First-principles data

| crystal | system | method | remark | result |
|---|---|---|---|---|
| bare W(110) | reaction Ta(NtBu)(NMe2)3 → C10H26N4Ta* + H* (by C-H scission; Ta(NtBu)(NMe2)3 = (tert-butylimido)tris(dimethylamido)tantalum) at a full inhibitor layer of butanethiol (bound by BuSH → C4H9S* + ½ H2; 6.1 per nm²), less one molecule per cell,, 1.48 nm² cell, gas at 10 Pa | transition-state theory on rev-vdW-DF2//r2SCAN+rVV10 | not checked against measurements; from a constrained structure, not a true saddle; the final products' energy is unknown; the reference layer relaxed to a lower form; with estimated vibrations | log10 of net reaction events per site per second at 150 °C, disregarding competing reactions -37.2; log10 of net reaction events per site per second at 250 °C, disregarding competing reactions -31.4; log10 of net reaction events per site per second at 350 °C, disregarding competing reactions -27.5 |
| amorphous HfO2 with 6.7 OH per nm² | reaction [C7H17NO2Si]H* + Hf(NMe2)4 → [C7H17NO2Si]Hf(NMe2)3* + HNMe2 (Hf(NMe2)4 = tetrakis(dimethylamido)hafnium) at a full inhibitor layer of (3-aminopropyl)triethoxysilane (bound by APTES + H* → SiC7H18NO2* + C2H6O; 1.7 per nm²), 1.19 nm² cell, gas at 10 Pa | transition-state theory on r2SCAN+rVV10 | not checked against measurements; one patch of a glass that a learned potential made; with estimated vibrations | log10 of net reaction events per site per second at 150 °C, disregarding competing reactions -1.1; log10 of net reaction events per site per second at 250 °C, disregarding competing reactions -2.3; log10 of net reaction events per site per second at 350 °C, disregarding competing reactions -3.1 |
| bare ruthenium(0001) | reaction C8H10N* + H2 → PhNMe2 + H* at a full inhibitor layer of N,N-dimethylaniline (bound by PhNMe2 → C8H10N* + ½ H2; 1.9 per nm²), surface cell area 1.57 nm², p = 10 Pa | transition-state theory on r2SCAN+rVV10 | this method missed its lab check on layers' densities and losses; a lower path may exist; the loss may only thin the layer; the saddle may be that of another motion | log10 of net reaction events per site per second at 150 °C, disregarding competing reactions -13.0; log10 of net reaction events per site per second at 250 °C, disregarding competing reactions -7.6; log10 of net reaction events per site per second at 350 °C, disregarding competing reactions -4.8; log10 of net reaction events per site per second at 450 °C, disregarding competing reactions -2.9 |
| TiN (100), bare | reaction Y(MeCp)3 → Y(MeCp)2* + MeCp* (Y(MeCp)3 = tris(methylcyclopentadienyl)yttrium) at a full inhibitor layer of butanethiol (bound by BuSH → C4H9S* + ½ H2; 5.6 per nm²), less one molecule per cell,, surface cell area 1.78 nm², p = 10 Pa | transition-state theory on optB88-vdW//r2SCAN+rVV10 | not checked against measurements; a surface atom is drawn up, over an unknown barrier; from a constrained structure, not a true saddle; its electronic state is in doubt; the final products' energy is unknown; the reference layer relaxed to a lower form; with estimated vibrations | log10 of net reaction events per site per second at 150 °C, disregarding competing reactions -84.0; log10 of net reaction events per site per second at 250 °C, disregarding competing reactions -68.4; log10 of net reaction events per site per second at 350 °C, disregarding competing reactions -57.8 |
| bare copper(111) | reaction [C6H6N]* + Hf(MeCp)2Me2 → Me* + [C6H6N]Hf(MeCp)2Me (Hf(MeCp)2Me2 = dimethylbis(methylcyclopentadienyl)hafnium) at a full inhibitor layer of aniline (bound by aniline → C6H6N* + ½ H2; 5.4 per nm²), less one molecule per cell,, surface cell area 1.48 nm², p = 10 Pa | transition-state theory on rev-vdW-DF2//r2SCAN+rVV10 | not checked against measurements; a higher saddle may lie on the way; a lower path may exist; a surface atom is drawn up, over an unknown barrier; an inhibitor lifts off the surface, over an unknown barrier; an unconfirmed saddle; with estimated vibrations | log10 of net reaction events per site per second at 150 °C, disregarding competing reactions -20.7; log10 of net reaction events per site per second at 250 °C, disregarding competing reactions -17.2; log10 of net reaction events per site per second at 350 °C, disregarding competing reactions -14.8 |
| dried amorphous SiO₂ with 1.4 × 10¹⁴ free OH/cm² and strained, exposed surface Si | reaction [C2H6N]* + Ru(EtCp)2 → EtCp* + [C2H6N]Ru(EtCp) (Ru(EtCp)2 = bis(ethylcyclopentadienyl)ruthenium) at a full inhibitor layer of (dimethylamino)trimethylsilane (bound by SiMe3(NMe2) → SiC3H9* + C2H6N*; 0.7 per nm²), surface cell area 1.45 nm², p = 10 Pa | transition-state theory on ωB97M-V//r2SCAN+rVV10 | not checked against measurements; a higher saddle may lie on the way; from a constrained structure, not a true saddle; one patch of a glass that a learned potential made; the slab has a lower form; with estimated vibrations | log10 of net reaction events per site per second at 150 °C, disregarding competing reactions -46.8; log10 of net reaction events per site per second at 250 °C, disregarding competing reactions -38.5; log10 of net reaction events per site per second at 350 °C, disregarding competing reactions -32.8 |